Calculated properties

When the reaction N-H* + SiHCl3 → N-SiHCl2* + HCl (first ligand exchange) on β-phase Si3N4(0001) with surface group densities of 6.0 nm⁻² (NH2) and 6.0 nm⁻² (NH) (1.50 nm² cell) is calculated with transition-state theory on ωB97M-V//r²SCAN+rVV10 (remark: r2SCAN+rVV10 missed its lab check on barriers; a lower path may exist), the log10 of the rate constant of crossing the barrier in s⁻¹ (from the adsorbed state, 300 °C) is 7.5 and the log10 of the rate constant of crossing the barrier in s⁻¹ (from the adsorbed state, 400 °C) is 8.1.
We ran r²SCAN on Ag substituting for Al at the Σ3 (111)[1-10] symmetric tilt grain boundary in CsCl-type NiAl (substituting on the most open Al site, one solute atom per 0.57 nm²) (remark: not checked against measurements) and found that its segregation energy from a substitutional site in bulk NiAl (negative if bound) is -0.39 eV.
We ran HSE06 on r²SCAN+rVV10 geometries on calcium- and silicon-codoped wurtzite AlN, with 16.7% and 16.7% of cation sites occupied, respectively ((0001) film at +3% biaxial strain, one quasi-random Al32Ca8Si8N48 cell, uniform polarization reversal through the layered hexagonal structure) and found that its computed band gap (at the transition state) is 3.59 eV.
We ran LAK on r²SCAN geometries on an O atom (bonded to 4 Zn; 3.13 Å from the defect) at an O vacancy holding one H (charge +1; as H on metal; the missing O was bonded to 1 Ga and 2 Zn; nearest metals Ga at 1.7 Å, Zn at 1.9 Å, Zn at 2.1 Å, Ga at 3.2 Å and Zn at 3.2 Å) in amorphous gallium zinc oxide with an atomic Ga:Zn ratio of 1:5 (remark: such values missed their lab check; a learned potential made the glass) and found that its quadrupole coupling C_Q of ¹⁷O is -1.26 MHz.